DFT results

r²SCAN predicts that Sc6SnSb2Se3 (space group C2/m) has an average interband dielectric loss factor ε″ over the 800–2500 nm band of 9.5.
r²SCAN gives PtSn2 (space group P21/c, monoclinic) an average interband dielectric loss factor ε″ over the 800–2500 nm band of 35.
r²SCAN gives ZrIrB4 (space group Pbam, orthorhombic) an average interband dielectric loss factor ε″ over the 800–2500 nm band of 43.
r²SCAN predicts that Zr2NiSn (space group P21/m, monoclinic) has an average interband dielectric loss factor ε″ over the 800–2500 nm band of 31.
r²SCAN predicts that Rb4CoH6 (space group Im-3m, cubic) has an average interband dielectric loss factor ε″ over the 800–2500 nm band of 0.91.
r²SCAN predicts that Ca2PdZn4Ge3 (space group P-4m2, tetragonal) has an average interband dielectric loss factor ε″ over the 800–2500 nm band of 20.
r²SCAN gives SrPt3Al9 (space group R32, rhombohedral) an average interband dielectric loss factor ε″ over the 800–2500 nm band of 22.
r²SCAN predicts that W6MoCr (space group Cmmm, orthorhombic) has an average interband dielectric loss factor ε″ over the 800–2500 nm band of 51.
r²SCAN predicts that Ta2Tc (space group I4/mmm, tetragonal) has an average interband dielectric loss factor ε″ over the 800–2500 nm band of 24.
r²SCAN predicts that Sc2NiAuC (space group P4/mmm, tetragonal) has an average interband dielectric loss factor ε″ over the 800–2500 nm band of 21.
r²SCAN predicts that HfFe2P2 (space group I4/mmm, tetragonal) has an average interband dielectric loss factor ε″ over the 800–2500 nm band of 31.
r²SCAN gives La3PdAl3Ge2 (space group P-62m) an average interband dielectric loss factor ε″ over the 800–2500 nm band of 22.
r²SCAN gives Y2HfPt3Si4 (space group P-4m2, tetragonal) an average interband dielectric loss factor ε″ over the 800–2500 nm band of 27.
r²SCAN predicts that Y2TaIr4Ga3 (space group P-4m2, tetragonal) has an average interband dielectric loss factor ε″ over the 800–2500 nm band of 32.
r²SCAN predicts that fcc Li has an average interband dielectric loss factor ε″ over the 800–2500 nm band of 0.00.
r²SCAN gives Zr3Ga5 (space group Cmcm) an average interband dielectric loss factor ε″ over the 800–2500 nm band of 32.